Calculated properties

At the r2SCAN on HSE06 geometries level, B on Si's site next to interstitial Cr in diamond cubic Si (Fd-3m) (charge +1, spin 2, about Cs symmetry, nucleus: Cr with 1 B at 2.23 Å and 9 Si at 2.47 to 2.82 Å, part of the defect and with the most spin) (remark: not checked against measurements) shows a ⁵³Cr quadrupole coupling constant of -9.09 MHz.